Within DFT (r2SCAN), TaIr4Ge (space group Cmmm, #65) is found to have a computed band gap of 0.00 eV.
Ti5AlSb3 (space group Cmcm) was studied in DFT (r2SCAN), where its shear modulus equals 64 GPa and its Young's modulus equals 161 GPa.
RbNaY2O4 (space group P6_3mc, #186) was studied in DFT (r2SCAN), where its energy of formation equals -2.97 eV/atom.
Within DFT (r2SCAN), Li6Gd2UN6 (space group P-31m, #162) (remark: the magnetic order is undecided) is found to have a net moment of 0.00 μB/atom.
Within DFT (r2SCAN), Ni3P2 (space group Cmcm) is found to have a net moment of 0.00 μB/atom.
Within hybrid DFT (HSE06), SiN (space group P-3m1) is found to have an energy of formation of -0.73 eV/atom.
Ba6Mg20In3 (space group R-3m) was studied in DFT (r2SCAN), where its shear modulus equals 21 GPa and its Young's modulus equals 51 GPa.
NaInTe2 (space group R-3m, #166) was studied in hybrid DFT (HSE06), where its computed band gap equals 0.52 eV.
B on C's site in GeSi15C16 (space group P3m1) was studied in r²SCAN+rVV10, against HSE06's band edges, where its defect's acceptor level, above the valence-band top equals 0.69 eV, its defect's deepest level, from the nearer band edge equals 0.69 eV, its peak energy of the acceptor's emission equals 2.12 eV and its defect's classical barrier to capture equals 3.75 eV.
Ir4B3H (space group I4/mcm, #140) was studied in DFT (PBEsol), where its density equals 16.38 g/cm³, its energy above competing phases equals 315 meV/atom and its states at Fermi level equals 0.32 per eV per atom.
AgReN2 (space group P-6m2, #187) (elements: metals) was studied in DFT (r2SCAN), where its energy of the cheapest swap of two unlike atoms equals 10.81 eV.
Within DFT (r2SCAN), CsZr6C4Bi3 (space group R-3m) is found to have a volume of 22.3 Å³/atom.
MgWO4·H2O (space group C2/c, #15) was studied in DFT (r2SCAN), where its volume equals 12.1 Å³/atom.
Within r²SCAN+rVV10, TiSi9C10 (space group P-4m2, #115) is found to have a volume of 10.6 Å³/atom.
Within DFT (r2SCAN), Ti3Ir4Al (space group I4/mmm, #139) is found to have a net moment of 0.00 μB/atom.
Within r²SCAN+rVV10, In3BiTe (space group P2_1/m, #11) is found to have a computed band gap of 0.00 eV.